Computed values

Q: What does optB88-vdW on rev-vdW-DF2 geometries give for an ordered monolayer of the thiol C12H26S (R-SH → RS* + ½ H2, R = dodecyl) on pristine Cu(100) (4.51 molecules per nm², 2 per cell) (remark: not checked against measurements; noisy by about 0.05 eV)?
A: The work function of the unfunctionalized surface is 4.85 eV.